DFT results

When the surface reaction HCN(a) → CN(a) + H(a) on the Si termination of Mo3Si(110) in the presence of 17.7 preadsorbed Si atoms per nm² (1.35 nm² cell) is calculated with RPBE//rev-vdW-DF2 (remark: the surface itself rearranges; the search may have missed a lower arrangement of the layer; the saddle is mainly another motion than the bond's breaking), the barrier height from the adsorbed reactant to the transition state is 1.18 eV and the ETS − E(gas-phase reactant) is 0.51 eV.
When the reaction Cu(P(CH3)3)(acac)* → Cu(CH3C(O)CHC(CH2)O)(P(CH3)3)* + H* on Al-terminated θ-CuAl2(001) precovered with 2.7 CH3CH(CH2)CH3 per nm² (1.83 nm² cell, acac: acetylacetonate) is calculated with rev-vdW-DF2 (remark: this method missed its lab check on clean surfaces' barriers; the surface itself rearranges; a bond is so stretched that an adsorbate may be little more than its pieces; the layer rearranges into a higher form than its reference, and a lower one may exist; an adsorbed state may be short-lived; it may split as it lands; the search may have missed a lower arrangement of the layer), the barrier height from the adsorbed reactant to the transition state is 1.77 eV.
We ran rev-vdW-DF2 on the reaction Ni(acac)2* → Ni(acac)* + acac* on Ni/Si-terminated NiSi(111) precovered with 2.6 Si per nm² (1.54 nm² cell, acac: acetylacetonate) (remark: this method missed its lab check on clean surfaces' barriers; DFT didn't follow the whole path) and found that its barrier height from the adsorbed reactant to the transition state is 0.05 eV and its ETS − E(gas-phase reactant) is -1.64 eV.
When the reaction MoCp2Cl2* → Mo(cyclo[CCHCHCHCH])CpCl2* + H* on Mo(110) precovered with 14.3 Zn per nm² (1.75 nm² cell) is calculated with optB88-vdW//rev-vdW-DF2 (remark: the same calculation in rev-vdW-DF2 missed its lab check on clean surfaces' barriers; the barrier may be too high, as the path starts above the reactants' lowest state), the barrier height from the adsorbed reactant to the transition state is 1.20 eV and the ETS − E(gas-phase reactant) is -0.16 eV.
We ran rev-vdW-DF2 on the reaction Ir(EtCp)(chd)* → Ir(cyclo[C(CHCH3)CHCHCHCH])(chd)* + H* on Ir(211) precovered with 7.7 O per nm² (1.82 nm² cell, chd: 1,3-cyclohexadiene) (remark: this method missed its lab check on clean surfaces' barriers; an adsorbate's ring lies on the surface, and has nearly left its metal; DFT didn't follow the whole path) and found that its barrier height from the adsorbed reactant to the transition state is 0.81 eV.
We ran r2SCAN+rVV10//rev-vdW-DF2 on the reaction SiH3CH3* → CH3* + SiH3* on Si-terminated CoSi2(111) precovered with 3.4 acac per nm² (1.49 nm² cell, acac: acetylacetonate) (remark: the same calculation in rev-vdW-DF2 missed its lab check on clean surfaces' barriers; the surface itself rearranges; the layer has a lower arrangement that the search missed; the layer rearranges into a higher form than its reference, and a lower one may exist; the barrier may be too low, as DFT didn't follow the whole path) and found that its barrier height from the adsorbed reactant to the transition state is 1.70 eV.
When scission of surface-bound SiICH3 into surface-bound CH3 and SiI on the Si/Ti termination of Ti5Si3(0001) is calculated with rev-vdW-DF2 (remark: this method missed its lab check; the program warned about an electronic state; the saddle has no imaginary mode on a rigid slab), the barrier height from the adsorbed reactant to the transition state is 1.23 eV.
We ran RPBE//rev-vdW-DF2 on the reaction SiH2I2* → SiHI2* + H* on Si-terminated tetragonal WSi2(112) precovered with 12.9 O per nm² (1.24 nm² cell) (remark: the surface itself rearranges; it may split as it lands; may include a further rebuilding of the surface; the reactant is unbound in this method, so this means little) and found that its barrier height from the adsorbed reactant to the transition state is 1.35 eV.
When the decomposition of Al(CH3)2Cl* to Al(CH3)2* + Cl* over Al/Ir-terminated IrAl(110) in the presence of coadsorbed CH3 (7.8 nm⁻²) (1.02 nm² cell) is calculated with rev-vdW-DF2 (remark: this method missed its lab check on clean surfaces' barriers; the surface itself rearranges; the layer rearranges into a higher form than its reference, and a lower one may exist), the barrier height from the adsorbed reactant to the transition state is 2.43 eV and the ETS − E(gas-phase reactant) is 1.84 eV.
We ran rev-vdW-DF2 on the reaction Al(C2H5)2(EtCp)* → Al(C2H5)(EtCp)* + C2H5* on Al-terminated NiAl(100) (remark: this method missed its lab check; an adsorbate's ring lies on the surface, and has nearly left its metal) and found that its barrier height from the adsorbed reactant to the transition state is 0.54 eV.
When the reaction Ru(C2H5)Cp(CO)* → Ru(C2H5)(Cp)* + CO* on Ru(10-15) is calculated with RPBE//rev-vdW-DF2 (remark: an adsorbate's ring lies on the surface, and has nearly left its metal), the barrier height from the adsorbed reactant to the transition state is 0.05 eV.
When the CH3NH2* → CH2NH2* + H* step on a η2-CuAl(001) slab with Al/Cu termination, Miller indices referred to axes b < c < a is calculated with r2SCAN+rVV10//rev-vdW-DF2 (remark: the same calculation in rev-vdW-DF2 missed its lab check), the barrier height from the adsorbed reactant to the transition state is 1.59 eV and the ETS − E(gas-phase reactant) is 0.12 eV.
When the reaction TaCl5* → TaCl4* + Cl* on Si-terminated TaSi2(10-12) precovered with 7.9 Cl per nm² (1.53 nm² cell) is calculated with r2SCAN+rVV10//rev-vdW-DF2 (remark: the same calculation in rev-vdW-DF2 missed its lab check on clean surfaces' barriers; the surface itself rearranges; the layer rearranges into a lower form than its reference; the layer has a lower arrangement that the search missed; the saddle has no imaginary mode on a rigid slab; counts from the reactant's rearranged layer; the top may be too high, as its layer is in a higher form than the reactant's; may include a further rebuilding of the surface), the barrier height from the adsorbed reactant to the transition state is 1.94 eV.
When the transformation of surface-bound Hf(NH3)F4 into surface-bound Hf(NH2)(HF)F3 on the hafnium/nitrogen-terminated (100) face of HfN is calculated with rev-vdW-DF2 (remark: this method missed its lab check), the barrier height from the adsorbed reactant to the transition state is 1.52 eV.
When PtF_ads → Pt_ads + F_ads on the (111) surface of platinum is calculated with RPBE//rev-vdW-DF2, the barrier height from the adsorbed reactant to the transition state is 1.33 eV.
We ran r2SCAN+rVV10//rev-vdW-DF2 on the reaction CHC* → C2* + H* on Ru/Si-terminated CsCl-type RuSi(110) precovered with 14.4 Si per nm² (0.97 nm² cell) (remark: the same calculation in rev-vdW-DF2 missed its lab check on clean surfaces' barriers; an adsorbed state may be short-lived; the barrier may be too high, as the path starts above the reactants' lowest state; the surface itself rearranges) and found that its barrier height from the adsorbed reactant to the transition state is 2.09 eV.